Calculations on cubic Rh2ZnZr (Fm-3m) with r²SCAN yield a N(EF) of 0.18 per eV per atom.

With r²SCAN, we obtain for monoclinic La5N6Ta (C2/m) a N(EF) of 0.25 per eV per atom.

With r²SCAN, we obtain for orthorhombic manganese (Mn) (Cmcm) a N(EF) of 0.53 per eV per atom.

Calculations on monoclinic AuCuSb4 (P21/c) with r²SCAN yield a N(EF) of 0.39 per eV per atom.

With r²SCAN, we obtain for La2TaRh3Ge4 (P-4m2) a N(EF) of 0.65 per eV per atom.

Calculations on tetradymite-type Hf2PTe2 with r²SCAN+rVV10 yield a N(EF) of 0.29 per eV per atom.

Calculations on orthorhombic PdSiV (Pnma) with r²SCAN yield a N(EF) of 0.095 per eV per atom.

With r²SCAN, we obtain for orthorhombic In3La2Zn5 (Ibam) a N(EF) of 0.30 per eV per atom.